Ba3La (Fm-3m, #225) was studied in DFT-HSE06, where its density of electronic states g(E) within roughly 0.2 eV on either side of the Fermi level equals 0.929 states/eV per atom, its ⟨v_F⟩ equals 3.855 10⁵ m/s, its Hill-averaged shear modulus G_H equals 9.12 GPa, its Hill Young's modulus E_H equals 21.72 GPa, its single-crystal elastic constant C11 equals 18.79 GPa and its single-crystal elastic constant C12 equals 8.19 GPa.
Rh3Zn (P4/mmm, #123) was studied in DFT-HSE06, where its density of electronic states g(E) within roughly 0.2 eV on either side of the Fermi level equals 0.631 states/eV per atom.
Zr2Ti3Ir (R-3m, #166) was studied in DFT-HSE06, where its density of electronic states g(E) within roughly 0.2 eV on either side of the Fermi level equals 0.947 states/eV per atom, its Hill-averaged shear modulus G_H equals 57.82 GPa, its Hill Young's modulus E_H equals 153.1 GPa, its single-crystal elastic constant C11 equals 228.8 GPa, its single-crystal elastic constant C12 equals 86.49 GPa and its single-crystal elastic constant C13 equals 110.1 GPa.
Ru2ZnAl3 (Cmmm, #65) was studied in r2SCAN-L, where its density of electronic states g(E) within roughly 0.2 eV on either side of the Fermi level equals 0.362 states/eV per atom.
Within SCAN, ZrTaGaC (P-3m1, #164) is found to have a density of electronic states g(E) within roughly 0.2 eV on either side of the Fermi level of 0.284 states/eV per atom.
ZrIn2Ga (I4/mmm, #139) was studied in DFT-PBEsol, where its density of electronic states g(E) within roughly 0.2 eV on either side of the Fermi level equals 0.299 states/eV per atom and its ⟨v_F⟩ equals 7.256 10⁵ m/s.
Within DFT-r2SCAN, Sc4AlC2Sb (P-6m2, #187) is found to have a density of electronic states g(E) within roughly 0.2 eV on either side of the Fermi level of 0.328 states/eV per atom.
NbW2Ir3 (P4/mmm, #123) was studied in DFT-r2SCAN, where its density of electronic states g(E) within roughly 0.2 eV on either side of the Fermi level equals 0.560 states/eV per atom, its intraband plasma frequency ω_p (isotropic average) equals 7.201 eV, its basal-plane Drude plasma energy ħω_p equals 7.788 eV, its ρ_0λ averaged over transport directions equals 7.448 10⁻¹⁶ Ω m² and its in-plane ρλ product equals 6.236 10⁻¹⁶ Ω m².
Within LAK, palladium ditelluride (Pnnm, #58) is found to have a density of electronic states g(E) within roughly 0.2 eV on either side of the Fermi level of 0.513 states/eV per atom.
Within PBEsol+SOC, MgCo5 (P-62m) is found to have a density of electronic states g(E) within roughly 0.2 eV on either side of the Fermi level of 1.017 states/eV per atom, a highest spin magnetic moment among all atomic sites of 1.496 μB and a largest magnitude of the atomic orbital moment μ_L of 0.085 μB.
Within DFT (LDA), Ir3PtGa4 (P4/mmm, #123) is found to have a density of electronic states g(E) within roughly 0.2 eV on either side of the Fermi level of 0.247 states/eV per atom.
Ti2NbCN2 (Imm2, #44) was studied in DFT-HSE06, where its density of electronic states g(E) within roughly 0.2 eV on either side of the Fermi level equals 0.271 states/eV per atom.
Within WC, Cs3AgTe (P6_3/m, #176) (-1.5% uniaxial deformation along [0001]) (remark: doubtful) is found to have a density of electronic states g(E) within roughly 0.2 eV on either side of the Fermi level of 0.347 states/eV per atom.
BaMg2Au2 (I4/mmm, #139) was studied in HSE12s, where its density of electronic states g(E) within roughly 0.2 eV on either side of the Fermi level equals 0.424 states/eV per atom, its Hill-averaged shear modulus G_H equals 19.35 GPa, its Hill Young's modulus E_H equals 50.70 GPa, its single-crystal elastic constant C11 equals 66.17 GPa, its single-crystal elastic constant C12 equals 34.25 GPa and its single-crystal elastic constant C13 equals 33.39 GPa.
ZrInSi2 (P4/mmm, #123) (lattice parameters set to ZrInAl2 values) was studied in DFT-HSE06, where its density of electronic states g(E) within roughly 0.2 eV on either side of the Fermi level equals 0.484 states/eV per atom.
Cd3S2Se (Immm, #71) was studied in WC, where its density of electronic states g(E) within roughly 0.2 eV on either side of the Fermi level equals 0.190 states/eV per atom.